KSi2N3 in Cmc21, at 600 K by DFT-r2SCAN -> 3rd-order/2nd-order force ratio in percent for thermal displacements with classical statistics 16, percentage of the inverse lifetime of heat-carrying phonons due to four-phonon collisions 7, coherences' conductivity κC as a percentage of total lattice thermal conductivity 2